Computed values

PBE predicts that a Cs2AgGaCl6(11-20) slab in P-3m1 (film 11.1 angstroms in thickness) has a surface energy of 0.12 J/m².
PBE gives a strontium disilicide(11-20) slab in R-3m (film 7.8 angstroms in thickness) (remark: doubtful: it includes the strain energy of another functional's geometry) a surface energy of 0.92 J/m².
BLYP gives a ScTaAl2(100) slab in Pmn2_1 (film 5.7 angstroms in thickness) (remark: doubtful: it includes the strain energy of another functional's geometry) a surface energy of 1.06 J/m².
PBEsol predicts that the (010) surface of CSi4 in C2/m (7.0 Å film) has a surface energy of 1.15 J/m².
PET-OMAD-S (machine-learned potential) predicts that an ε-dititanium nitride(001) slab (film 6.0 angstroms in thickness) has a surface energy of 2.73 J/m².
MACE-MPA-0+D3(BJ) (machine-learned potential) predicts that a CsGaS2-mC16(001) slab (film 8.3 angstroms in thickness) has a surface energy of 0.53 J/m².
r2SCAN gives a Li2TaNbO6(11-20) slab in R-3 (film 5.2 angstroms in thickness) a surface energy of 1.00 J/m².
rigid-ion Morse (force field) gives a theta-alumina(001) slab (film 11.0 angstroms in thickness) a surface energy of 2.45 J/m². As measured, Al2O3 (phase not stated) has a mean surface energy of 0.905 J/m² (polycrystal).
rSCAN gives a ScInN2(110) slab in P4/mmm (film 9.1 angstroms in thickness) (remark: doubtful: it includes the strain energy of another functional's geometry) a surface energy of 1.06 J/m².
PET-MAD-S 1.6 (machine-learned potential) gives an InAlN2(11-20) slab in P3m1 (film 5.0 angstroms in thickness) a surface energy of 1.71 J/m².
PBE gives a Co2Cu(001) slab in P2/m (film 6.2 angstroms in thickness) a surface energy of 1.62 J/m².
PBE+D3 gives a GaAl4P2Sb3(11-20) slab in R3m (film 6.2 angstroms in thickness) (remark: doubtful: it includes the strain energy of another functional's geometry) a surface energy of 0.75 J/m².
PET-OMat-S (machine-learned potential) predicts that a RuNiGe2(100) slab in Pmn2_1 (film 6.3 angstroms in thickness) has a surface energy of 1.41 J/m².
PBEsol predicts that a RhCuAl4(100) slab in I422 (film 12.1 angstroms in thickness) (remark: doubtful: it includes the strain energy of another functional's geometry) has a surface energy of 1.70 J/m².
PBEsol predicts that a MnCoF4(100) slab in Cmmm (film 6.7 angstroms in thickness) (remark: not the ground state) has a surface energy of 0.45 J/m².
PET-MAD-S 1.6 (machine-learned potential) predicts that a CaCdF4(101) slab in P4/mmm (film 12.7 angstroms in thickness) has a surface energy of 0.50 J/m².
PBE+D4 predicts that a gallium phosphide(110) slab (film 5.8 angstroms in thickness) has a surface energy of 1.14 J/m². As measured, it has a surface energy of 1.9 J/m² (zinc-blende, (110) face).
Stillinger-Weber (force field) predicts that a Hg4ZnS5(11-20) slab in R3m (film 8.3 angstroms in thickness) has a surface energy of 0.73 J/m².
PET-OMat-S (machine-learned potential) predicts that a CuPt-type InGaP2(11-20) slab (film 8.0 angstroms in thickness) has a surface energy of 0.59 J/m².
PBEsol gives the (110) surface of L10 MnGa in P4/mmm (7.7 Å film) (remark: doubtful: it includes the strain energy of another functional's geometry) a surface energy of 1.83 J/m².
PBE gives a wurtzite zinc sulfide(11-20) slab in P6_3mc (film 5.8 angstroms in thickness) a surface energy of 0.40 J/m².
SevenNet-0 (machine-learned potential) gives a BNbO4(110) slab in I4_1/amd (film 4.4 angstroms in thickness) a surface energy of 1.12 J/m².
MACE-MPA-0 (machine-learned potential) predicts that a B3 zinc oxide(110) slab (film 8.0 angstroms in thickness) has a surface energy of 0.95 J/m².
RPBE predicts that a Zr2CN(010) slab in C2/m (film 8.2 angstroms in thickness) (remark: doubtful: it includes the strain energy of another functional's geometry) has a surface energy of 2.85 J/m².